Computed values

We ran SCAN on ZnMgGe2O6 [Cm] (remark: doubtful: it includes the strain energy of another functional's geometry) and found that its energy of mixing from MgGeO3 and ZnGeO3 in the Cm structure is 9.541 meV/atom.

When Hg3Zn3S4Se2 [P1] is calculated with GGA-PBEsol, the mean distance from Zn to its 4 nearest neighbours is 2.378 Å.